formula  space group  system  method  remark  result
N_O defect near the interface between amorphous HfO2 and the amorphous In2O3 beneath it  -  a-In2O3 side of interface 1, d = 2.3 Å  DFT-r2SCAN  one site in one model; a metastable level in HSE06; the glass itself may hold the carrier; includes a wider rearrangement of the stack; the same calculation in HSE06 missed its lab check  defect level (+3/+2) above EV of a-In2O3 0.67 eV
trigonal Cu2Al3  P-3m1, trigonal  isolated [2-1-10] wire in vacuum, 0.56 nm in diameter,, 7-atom Al4Cu3 repeat unit  DFT-r2SCAN  not checked against measurements  E − E_bulk per atom (0 K, μ of excess atoms set to that of metallic Cu) 0.942 eV per atom; surface energy per nominal area at 0 K (excess atoms referenced to Cu metal) 1.46 J/m^2
non-crystalline In–Ga–Zn oxide with [In]:[Ga]:[Zn] = 2:1:3  -  Zn atom (bonded to 4 O at 1.89 to 2.00 Å), non-defective cell, melt-quench realization 5  LAK on r²SCAN geometries  such values missed their lab check; a learned potential made the glass  ⁶⁷Zn NQCC (C_Q) -19.3 MHz
trigonal Pt2Al3  P-3m1, trigonal  N_i-V_Al, empty 1a site of the Al sublattice  r²SCAN + defect scattering theory  not checked against measurements; only metastable, as the same atoms are lower as a pair  average residual resistivity per at.% over crystal directions, dilute limit 52.4 μΩ cm per at.%; dilute-limit defect resistivity per at.% for current along a 36.9 μΩ cm per at.%; dilute-limit defect resistivity per at.% for current along c 83.5 μΩ cm per at.%
elementary step NH(ads) + O(ads) → OH(ads) + N(ads) on Ir(100)  -  -  r²SCAN+rVV10//rev-vdW-DF2  the same calculation in rev-vdW-DF2 missed its lab check  activation energy Ea (reference: reactants adsorbed separately) 0.51 eV
gaseous SnCl2(NMe2)2  -  name: dichlorobis(dimethylamido)tin  binary-encounter-Bethe (BEB) theory on Hartree-Fock orbitals with an ωB97M-V threshold  this method missed its lab check  peak electron-impact TICS 24.2 Å²
substitutional Hf on the Si site near the interface of orthorhombic Hf0.5Zr0.5O2(100) on amorphous SiO2  -  layer: amorphous SiO2, distance from interface 2: 2.1 Å, bonded atoms: 4 O  DFT-HSE06  one site in one model; its depth differs with its charge  spin-only total magnetic moment of the supercell, charge state +4 2 Bohr magnetons; d_min of the Hf atom (bond to O, q = +4) 1.912 Å; IAO-based partial atomic charge on Hf at total charge +4 1.69 e; maximum on-site spin moment from Hirshfeld partitioning, on O, charge state +4 1.00 Bohr magnetons
gaseous ReS3  -  name: rhenium trisulfide  G0W0@ωB97X-D3(BJ)//ωB97X-D3(BJ)  not checked against measurements  IE of occupied level 1, numbered from the top with degenerate levels merged 9.4 eV; IE of occupied level 2, numbered from the top with degenerate levels merged 9.8 eV; IE of occupied level 3, numbered from the top with degenerate levels merged 10.5 eV; IE of occupied level 4, numbered from the top with degenerate levels merged 10.7 eV; IE of occupied level 5, numbered from the top with degenerate levels merged 11.1 eV; IE of occupied level 6, numbered from the top with degenerate levels merged 11.9 eV